{"compound": "wurtzite AlN", "space_group": "P63mc", "system": "Nb on Al's site", "method": "DD-RSH-CAM", "remark": "less sure for a partly filled d or f shell", "transition level above valence band (+2/+1) [eV]": 3.27, "transition level below conduction band (+2/+1) [eV]": 3.13, "transition level above valence band (+1/0) [eV]": 4.05, "transition level below conduction band (+1/0) [eV]": 2.34, "transition level above valence band (0/-1) [eV]": 5.74, "transition level below conduction band (0/-1) [eV]": 0.65}
{"compound": "β-Ga2O3", "space_group": "C2/m", "system": "N on O's site next to Si on Ga's site, in its lowest form at each charge", "method": "r2SCAN meta-GGA", "remark": "the pair may not be bound; its two charges lie on unlike sites or axes; not checked against measurements", "transition level above valence band (+1/0) [eV]": 1.16, "pressure coefficient of the transition level's height above the valence band (+1/0) [meV/GPa]": -2, "pressure coefficient of the transition level's depth below the conduction band (+1/0) [meV/GPa]": 47}
{"compound": "sinoite (disilicon dinitride oxide)", "system": "V_O, in its lowest form at each charge", "method": "HSE06 hybrid DFT", "remark": "not checked against measurements", "transition level above valence band (0/-1) [eV]": 5.72, "pressure coefficient of the transition level's height above the valence band (0/-1) [meV/GPa]": 22, "pressure coefficient of the transition level's depth below the conduction band (0/-1) [meV/GPa]": 36}
{"compound": "2H-tungsten(IV) selenide", "system": "Mn_W", "method": "DD-RSH-CAM", "remark": "less sure for a partly filled d or f shell; a charge may not be stable; this method missed its lab check", "transition level above valence band (+1/0) [eV]": 0.10, "transition level below conduction band (+1/0) [eV]": 1.41, "transition level above valence band (-1/-2) [eV]": 1.29, "transition level below conduction band (-1/-2) [eV]": 0.22}
{"compound": "wurtzite indium mononitride", "space_group": "P63mc, #186", "system": "W_In", "method": "DD-RSH-CAM + a hydrogenic model with r2SCAN's band mass", "remark": "an unsure finite-size correction; spin-orbit coupling matters here, and is left out; less sure for a partly filled d or f shell; this method missed its lab check", "transition level above valence band (+3/+2) [eV]": 0.63, "transition level below conduction band (+3/+2) [eV]": 0.05, "transition level above valence band (+2/+1) [eV]": 0.66, "transition level below conduction band (+2/+1) [eV]": 0.02, "transition level above valence band (+1/0) [eV]": 0.68, "transition level below conduction band (+1/0) [eV]": 0.00}
{"compound": "molybdenite (moly disulfide)", "space_group": "P63/mmc, #194", "system": "C_i", "method": "HSE06 hybrid DFT", "remark": "a lower state may be missing; this method missed its lab check", "transition level above valence band (0/-1) [eV]": 0.75, "transition level below conduction band (0/-1) [eV]": 0.70}
{"compound": "hafnium zirconate", "space_group": "Cmmm, #65", "system": "Cu_i", "method": "DD-RSH-CAM", "remark": "a lower state may be missing; less sure for a partly filled d or f shell; this method missed its lab check", "transition level above valence band (+3/+2) [eV]": 0.87, "transition level below conduction band (+3/+2) [eV]": 5.58, "transition level above valence band (+2/+1) [eV]": 4.01, "transition level below conduction band (+2/+1) [eV]": 2.44}
{"compound": "an extra Ga atom in hydrogenated amorphous carbon (a-C:H) with 36% H", "system": "mean over cells' lowest sites", "method": "PBEsol on r2SCAN geometries", "remark": "not checked against measurements; the glass is a bond-switching model; charge or spin leaves the guest in some cells", "transition level above valence band (+1/0) [eV]": 0.57}
{"compound": "nitrogen-on-oxygen substitutional defect in amorphous indium-gallium-zinc oxide (In:Ga:Zn molar ratio of 2:1:2)", "system": "at an O site originally bonded to Ga at 1.82 Å, Ga at 1.85 Å, Zn at 1.98 Å", "method": "r2SCAN meta-GGA", "remark": "a learned potential made the glass; not checked against measurements, and a related check on crystals missed; one site in one model", "transition level above valence band (+1/-1) [eV]": 0.66}
{"compound": "wurtzite beryllium monoxide", "system": "Zr_Be", "method": "G0W0@r2SCAN + r2SCAN relaxation energies", "remark": "less sure for a partly filled d or f shell; an unsure finite-size correction; the host's gap may be too narrow; not converged with the cell's size; not checked against measurements", "transition level above valence band (+2/+1) [eV]": 5.90, "transition level above valence band (-2/-4) [eV]": 9.80}
{"compound": "diamond cubic elemental silicon", "space_group": "Fd-3m, #227", "system": "Co_i, in its lowest form at each charge", "method": "HSE06 hybrid DFT", "remark": "the spin is unsure", "transition level above valence band (+1/0) [eV]": 1.10, "pressure coefficient of the transition level's height above the valence band (+1/0) [meV/GPa]": 9, "pressure coefficient of the transition level's depth below the conduction band (+1/0) [meV/GPa]": -26, "expt.": "Si (Fd-3m): defect level above the valence band = 0.31 eV (for Co, donor, assigned to interstitial Co, site assignment unconfirmed)"}
{"compound": "C-on-Cl defect in suspended monolayer β-ZrNCl", "method": "HSE06 hybrid DFT", "remark": "such values missed their lab check", "transition level above valence band (+2/+1) [eV]": 0.67, "transition level below conduction band (+2/+1) [eV]": 2.22, "transition level relative to the vacuum level (+2/+1) [eV]": -6.76, "transition level above valence band (+1/0) [eV]": 2.06, "transition level below conduction band (+1/0) [eV]": 0.83, "transition level relative to the vacuum level (+1/0) [eV]": -5.37}
{"compound": "rocksalt magnesium monoxide", "system": "Al_i", "method": "HSE06 hybrid DFT", "remark": "a lower state may be missing; a charge may not be stable; the host's gap may be too narrow; this method missed its lab check", "transition level above valence band (+3/+2) [eV]": 4.46, "transition level below conduction band (+3/+2) [eV]": 2.07, "transition level above valence band (+2/+1) [eV]": 4.64, "transition level below conduction band (+2/+1) [eV]": 1.90}
{"compound": "indium gallium zinc oxide", "space_group": "P2/m, #10", "system": "Ga_Zn-Li_Zn, with its cations ordered, in its lowest form at each charge", "method": "HSEsol", "remark": "not checked against measurements", "transition level above valence band (+1/0) [eV]": 0.14, "pressure coefficient of the transition level's height above the valence band (+1/0) [meV/GPa]": -23, "pressure coefficient of the transition level's depth below the conduction band (+1/0) [meV/GPa]": 46}
{"compound": "cubic diindium trioxide", "system": "Ti_i", "method": "r2SCAN with HSE06 band edges + a polaron self-interaction correction", "remark": "a lower state may be missing; less sure for a partly filled d or f shell; an unsure finite-size correction; the host's gap may be too narrow", "transition level above valence band (+4/+3) [eV]": 1.74, "transition level below conduction band (+4/+3) [eV]": 0.87}
{"compound": "polar orthorhombic zirconium(IV) oxide", "system": "Cu_Zr", "method": "r2SCAN with HSE06 band edges", "remark": "less sure for a partly filled d or f shell; the carriers may be the host's own; a charge may not be stable; the host's gap may be too narrow; this method missed its lab check", "transition level above valence band (+4/+3) [eV]": 0.64, "transition level below conduction band (+4/+3) [eV]": 4.86}
{"compound": "Sb on N's site in free-standing monolayer h-BN", "method": "dielectric-dependent range-separated hybrid r2SCAN", "remark": "such values missed their lab check", "transition level above valence band (+1/0) [eV]": 1.19, "transition level relative to the vacuum level (+1/0) [eV]": -6.65, "transition level above valence band (0/-1) [eV]": 6.78, "transition level relative to the vacuum level (0/-1) [eV]": -1.07}
{"compound": "monoclinic HfO2", "space_group": "P21/c", "system": "interstitial Au, net spin 0 μB at charge +1 and 1 μB at charge 0", "method": "r2SCAN meta-GGA", "remark": "one charge is never the lowest (negative U); this method missed its lab check", "transition level above valence band (+1/0) [eV]": 3.19, "transition level below conduction band (+1/0) [eV]": 1.39}
{"compound": "alpha-quartz silicon(IV) oxide", "space_group": "P3221, #154", "system": "Fe_Si, in its lowest form at each charge", "method": "r2SCAN meta-GGA", "remark": "not checked against measurements", "transition level above valence band (+1/0) [eV]": 0.38, "pressure coefficient of the transition level's height above the valence band (+1/0) [meV/GPa]": 63, "pressure coefficient of the transition level's depth below the conduction band (+1/0) [meV/GPa]": 30}
{"compound": "4H-carborundum", "system": "Co_Si, on the 2b site with 4 C neighbours at a mean 1.89 Å", "method": "HSE06 hybrid DFT", "remark": "less sure for a partly filled d or f shell; the host's gap may be too narrow; this method missed its lab check", "transition level above valence band (+1/0) [eV]": 0.87, "transition level below conduction band (+1/0) [eV]": 2.27, "transition level above valence band (0/-1) [eV]": 1.17, "transition level below conduction band (0/-1) [eV]": 1.97, "transition level above valence band (-1/-2) [eV]": 1.84, "transition level below conduction band (-1/-2) [eV]": 1.30}
{"compound": "rutile MgF2", "space_group": "P42/mnm", "system": "As on F's site", "method": "G0W0@r2SCAN + r2SCAN relaxation energies", "remark": "an unsure finite-size correction; the host's gap may be too narrow; not converged with the cell's size; not checked against measurements", "transition level above valence band (+3/+2) [eV]": 5.01, "transition level above valence band (+2/+1) [eV]": 6.53}
{"compound": "α-aluminum(III) oxide", "system": "Sb_Al", "method": "HSE06 hybrid DFT", "remark": "the host's gap may be too narrow", "transition level above valence band (+2/0) [eV]": 4.18, "transition level below conduction band (+2/0) [eV]": 3.93, "transition level above valence band (-2/-4) [eV]": 7.79, "transition level below conduction band (-2/-4) [eV]": 0.32}
{"compound": "zincblende aluminum monophosphide", "space_group": "F-43m, #216", "system": "Ge_P", "method": "r2SCAN with HSE06 band edges", "remark": "this method missed its lab check", "transition level above valence band (+1/0) [eV]": 0.41, "transition level below conduction band (+1/0) [eV]": 1.87, "transition level above valence band (0/-1) [eV]": 0.97, "transition level below conduction band (0/-1) [eV]": 1.31}
{"compound": "O interstitial in amorphous In-Ga-Zn-O (In:Ga:Zn = 4:1:1)", "system": "at a site where it rests at charge 0 as a peroxide ion, with O bonded to Ga at 1.89 Å, In at 2.26 Å, and O bonded to Zn at 1.98 Å, In at 2.21 Å, Ga at 2.21 Å", "method": "r2SCAN meta-GGA", "remark": "a learned potential made the glass; not checked against measurements, and a related check on crystals missed; one site in one model; includes a lasting rearrangement of the glass", "transition level above valence band (0/-2) [eV]": 0.45}